Calculated properties

N_O-H complex near the a-HfO2/a-In3GaZn2O8 interface, in the amorphous In3GaZn2O8, 6.4 Å away from interface 1 by HISS (remark: one site in one model; includes a wider rearrangement of the stack; the passivant doesn't stay bonded at the defect; not checked against measurements) → binding energy (positive if bound) relative to a free H atom (charge +3 before and after) 4.10 eV, binding energy (positive if bound) relative to a free H atom (charge +1 before and after) 3.79 eV, binding energy (positive if bound) relative to a free H atom (Fermi level at the VBM of amorphous In3GaZn2O8) 6.04 eV, binding energy (positive if bound) relative to a free H atom (Fermi level at mid-gap of amorphous In3GaZn2O8) 4.43 eV
4H-SiC(0001), with one H on each top Si atom, after adsorbing 4.1 H per nm², 0.98 nm² cell by HSE06//r2SCAN+rVV10 (remark: a rebuilt layer, which a real surface needn't reach; on the hexagonally stacked one of this polytype's two terraces; r2SCAN+rVV10 missed its lab check on level shifts) → shift of the vacuum level from the unmodified surface (against the potential deep in the slab) -0.47 eV
free pair of neutral palladium and tellurium atoms, lowest state identified, negative values mean the tellurium end is negative by scalar-relativistic r2SCAN → dipole moment (0.8 Å apart) 2.38 D, dipole moment (0.9 Å apart) 2.54 D, dipole moment (1 Å apart) 1.46 D, dipole moment (1.1 Å apart) -0.50 D, dipole moment (1.2 Å apart) -1.05 D, dipole moment (1.3 Å apart) 0.00 D
freestanding (001)-oriented monoclinic HfO2 (P21/c) thin film with a thickness of 6 cation layers, 2×1 cell, bare, doped with 1 Si for Hf per 53 Å² cell, dopants in the second cation layer by r2SCAN on r2SCAN+rVV10 geometries (remark: not checked against measurements) → solution energy (taking up α-cristobalite and giving off monoclinic HfO2) 1.282 eV per Si, change on doping in the vacuum-level step (face near the dopants minus far face) -0.23 eV
amorphous Si3N4 with 4.3 NH2 and 4.3 NH per nm², reaction N-H* + MoO2Cl2 → N-MoO2Cl* + HCl at a full inhibitor layer of 1,2,4-triazole (bound by triazole + NH2* → C2H2N3* + NH3; 3.4 per nm²), 1.16 nm² cell by HSE06-D3(BJ)//r2SCAN+rVV10 (remark: not checked against measurements; its edge-sharing tetrahedra may be unusually reactive; one patch of a glass that a learned potential made; the slab has a lower form) → transition-state energy (relative to the separated reactants) 0.40 eV, activation barrier (from the adsorbed state) 1.73 eV
reaction Rh(cod)Cp(g) + 13/4 chd(g) → Rh(s) + 65/12 C6H6(g) + 21/4 H2(g), chd: 1,3-cyclohexadiene, cod: 1,5-cyclooctadiene by rev-vdW-DF2 (remark: this method missed its lab check, putting depositions too far uphill) → electronic reaction energy -0.76 eV, reaction free energy with each gas at 1 bar (200 °C) -5.71 eV, reaction free energy with each gas at 1 bar (300 °C) -6.52 eV, reaction free energy with each gas at 1 bar (400 °C) -7.34 eV
Ge-doped monoclinic ZrO2 (space group P21/c), 12.5% of cation sites, with the dopants filling adjacent cation planes one after another normal to the b axis of the polar phase, supercell of Zr28Ge4O64, σij = 0 for all components by r2SCAN (remark: not checked against measurements; the monoclinic phase is strongly distorted) → mean optical permittivity 4.76
clean NiAl(110), C atom (bonded to H, N and 2 C; one of 2 alike) of intact adsorbed SiH3(NiPr2), adsorption density 1.08 nm⁻² by RPBE ΔSCF on r2SCAN+rVV10 geometries (remark: its lab check passed, but had no case like this; partly dissociated, with a bond stretched by over 18%; the hole is probably overscreened in this small cell) → core-level C 1s binding energy (from the Fermi level, calibrated to one measured line) 285.71 eV
Si(111) whose top-layer Si atoms each carry one H, etch step (*Si)SiCl3 + HF(g) → *SiH + SiCl3F(g) (HF breaking the last Si-Si back bond), periodic surface cell, 1.15 nm² in area by transition-state theory on RPBE//r2SCAN+rVV10 (remark: r2SCAN+rVV10 missed its lab check on barriers) → log10 of the rate of crossing the barrier in s⁻¹ (from the gas at 1 Torr, per free site, 25 °C) -27.9, log10 of the rate of crossing the barrier in s⁻¹ (from the gas at 1 Torr, per free site, 250 °C) -14.8, log10 of the rate of crossing the barrier in s⁻¹ (from the gas at 1 Torr, per free site, 600 °C) -7.6
SiH3* on Co(0001) by rev-vdW-DF2 → net Bader charge on the adsorbate 0.06 e, work function change on adsorption (one adsorbate per 0.85 nm²) -0.34 eV, highest harmonic wavenumber of the adsorbate 2144 cm-1
HfO2:Sm (Pca2₁, 18.8% cation-site substitution, 4.69% of O sites vacant for charge balance), at zero stress, single quasirandom Hf26Sm6O61 supercell without domain walls, tensor axes: 1 long axis, 3 along P (P = 0 in fluorite) by LDA (remark: not checked against measurements; the polar phase is strongly distorted) → elastic constant C11 369 GPa, elastic constant C22 399 GPa, elastic constant C33 389 GPa, elastic constant C23 147 GPa, elastic constant C13 135 GPa, elastic constant C12 145 GPa
gas-phase reaction WO2F → WOF + O by a collision-limit estimate on PBE0-D3(BJ) with Lindemann falloff (remark: not checked against measurements) → log10 of an upper bound on the rate constant in s⁻¹ (300 °C, in 100 Pa of N2) -46.3
Nb4N3 [I4/mmm], Cu on Nb's site, the lowest of the inequivalent sites by PBEsol on r2SCAN geometries (remark: not checked against measurements) → solution energy (against bulk Cu and bulk Nb) 2.69 eV
a 6-atom Pd cluster on bare WC(0001), ending in W, lowest form found, unreacted with the surface by RPBE (remark: the same calculation in r2SCAN+rVV10 missed its lab check; a larger cell may hold a lower, longer shape) → binding energy per atom against isolated adatoms (positive if bound) 0.05 eV, energy to detach one atom as an isolated adatom 0.14 eV, binding energy per atom against free atoms (positive if bound) 3.84 eV, energy to split into adsorbed clusters of 4 and 2 atoms 0.20 eV, energy to split into adsorbed clusters of 3 and 3 atoms 0.21 eV
cubic TaC [Fm-3m], slip by 1/6[-1-12] on the (111) plane by r2SCAN (remark: not checked against measurements) → unstable stacking fault energy (relaxed only along the normal) 1685 mJ/m², fraction of the slip at the energy's maximum (relaxed only along the normal) 0.53, greatest restoring stress (relaxed only along the normal) 27.13 GPa, fault energy after the whole slip (relaxed only along the normal) 606 mJ/m²
gas-phase reaction Rh(MeCp)(C2H4)2 + NH3 → Rh(NH2)(C2H4)2 + MeCpH by ωB97M-V//PBE0-D3(BJ) (remark: not checked against measurements; the saddle lies below the separated products; the barrier from the reactants' complex may be much higher) → activation enthalpy at 298 K (one step, from separated reactants) 165.9 kJ/mol, Gibbs energy of activation at 298 K and 1 bar (one step, from separated reactants) 214 kJ/mol, Gibbs energy of activation at 500 K and 1 bar (one step, from separated reactants) 247 kJ/mol, Gibbs energy of activation at 700 K and 1 bar (one step, from separated reactants) 280 kJ/mol
hexagonal InP [P6_3mc], slip by 1/3[-12-10] on the (10-10) plane, glide between the more closely spaced pair of atomic layers, 1.20 Å apart by HSE06 on r2SCAN geometries (remark: not checked against measurements) → unstable stacking fault energy (also relaxed sideways) 1483 mJ/m²
tetragonal Mo5Si3 [I4/mcm], exchange of a host Si atom with a neighboring Si vacancy, jump from Si Wyckoff position 4a to a symmetry-equivalent site, length 2.45 Å, fractional displacement (0, 0, -0.5) by PBEsol + a wind-force scattering model (remark: the same calculation in r2SCAN missed its lab check; the calculated sign isn't robust; its sign is often wrong in transition metals) → electron-wind coefficient K, the wind's effective charge times the resistivity (negative if pushed along the electron flow) (current along the jump) 3 μΩ cm
pristine W(110), tetrakis(tert-butoxo)hafnium adsorbed on a full inhibitor layer of butanethiol (bound by BuSH → C4H9* + S* + ½ H2; 2.7 per nm²), 1.48 nm² of surface per supercell by transition-state theory on rev-vdW-DF2//r2SCAN+rVV10 (remark: not checked against measurements; the inhibitors move aside, over an unknown barrier; with estimated vibrations) → log10 of the rate constant of molecular desorption in s⁻¹ (150 °C) 12.6
compositionally disordered face-centered cubic Cu0.917Ni0.083 by r2SCAN → lattice constant a 3.565 Å, mean Cu-Cu bond length 2.523 Å, mean Cu-Ni bond length 2.511 Å, mean Ni-Ni bond length 2.489 Å
CaIr2Ge2 [I4/mmm], r2SCAN structure by HSE06 → mean Fermi velocity 8.57 ×10⁵ m/s
excess oxygen atom in a-Ta2N, individual cell, highest-lying saddle on the easiest path for long-range transport, Ta at 1.92, 1.97, 2.03 Å, zero-point vibrational energy omitted by r2SCAN (remark: not checked against measurements; a most stable site has a host atom moved to another place, and a lower one may have been missed; for H in metallic glasses such barriers are mostly above the measured ones; a learned potential made the glass) → activation energy of diffusion 2.08 eV
free pair of neutral lithium and bromine atoms, state: lowest found, energy reference: free atoms by scalar-relativistic ωB97M-V (remark: not checked against measurements) → interaction energy (0.35 Å apart) 638.1 eV, interaction energy (0.4 Å apart) 470.6 eV, interaction energy (0.45 Å apart) 350.9 eV, interaction energy (0.5 Å apart) 262.6 eV, interaction energy (0.6 Å apart) 150.8 eV, interaction energy (0.7 Å apart) 91.26 eV
(0001) LaF3, reaction LaBr2* + F* → La vacancy + LaFBr2(g) at a top La atom (originally bonded to 9 F), periodic surface cell, 1.33 nm² in area by ωB97M-V//r2SCAN+rVV10 (remark: not checked against measurements) → desorption energy of the etch product 6.98 eV
fluorinated bixbyite In2O3(111), with 3.4 bridging F per nm², etch step *InF2 + HCl(g) → *InF2-Cl + H (on 1 O) (HCl splitting its H-Cl bond), 1.78 nm² cell by r2SCAN+rVV10 (remark: not checked against measurements; no saddle was found) → activation barrier (from the start of the path) 0.00 eV
amorphous In-Ga-Zn oxide (In:Ga:Zn = 1:3:2), O atom (bonded to 1 In, 1 Ga and 1 Zn at 1.87 to 2.07 Å), defect-free, quenched sample 2 by r2SCAN with semicore states (remark: such values missed their lab check; a learned potential made the glass) → quadrupole coupling C_Q of ¹⁷O 2.82 MHz
low-density amorphous InGaZnO4 (5.24 g/cm³), O atom (bonded to 3 In and 1 Ga; 3.39 Å from the defect) at interstitial H (charge -1; as H on metal; nearest metals Ga at 1.6 Å, Ga at 1.8 Å, Ga at 2.6 Å, Zn at 2.7 Å and Zn at 3.4 Å) by LAK on r2SCAN geometries (remark: such values missed their lab check; a learned potential made the glass; usually not the lowest form at this charge) → quadrupole coupling C_Q of ¹⁷O 2.08 MHz
free pair of neutral cadmium and tungsten atoms, lowest-lying state found, central collision (b = 0), energy in the centre-of-mass frame by scalar-relativistic CCSD(T) (remark: not checked against measurements) → distance of closest approach (at 300 eV) 0.972 Å
cubic CoSi [P2_13], silicon-on-cobalt-site plus cobalt monovacancy pair by PBEsol + transition-state theory with r2SCAN vibrations (remark: the same calculation in r2SCAN missed its lab check on diffusion in compounds) → log10 of the defect's own diffusion coefficient in cm²/s at 300 °C -30.0
missing O atom with H added, near the boundary of amorphous HfO2 on amorphous InGa3Zn2O8, in the amorphous HfO2, 1.0 Å away from interface 1 by r2SCAN (remark: one site in one model; one charge is only metastable; the passivant doesn't stay bonded at the defect; includes a wider rearrangement of the stack; the same calculation in HSE06 missed its lab check) → transition level above valence band of amorphous InGa3Zn2O8 (+3/+1) 2.45 eV
first intermediate in the aqueous cleavage of the Si-O bond of Si(NH2)3-OSiH3 (a cluster model of silicon oxynitride) by water (helped by H3PO4), 3 further explicit waters, etchant at 1 mol/L, associative path; at this point: adduct by ωB97M-V/SMD//B3LYP-D4 → Si-O Wiberg bond order (bond to the leaving group) 0.63, intrinsic atomic orbital charge on the central Si 1.76 e, intrinsic atomic orbital charge on the leaving O -1.00 e
amorphous In-Ga-Zn-O (In:Ga:Zn = 2:2:1), O atom (bonded to 1 In, 2 Ga and 1 Zn at 1.88 to 2.26 Å), quenched sample no. 6, free of defects by r2SCAN (remark: such values missed their lab check; a learned potential made the glass; the sign means little, as η is near 1) → quadrupole coupling C_Q of ¹⁷O 3.08 MHz, field-gradient asymmetry η 0.95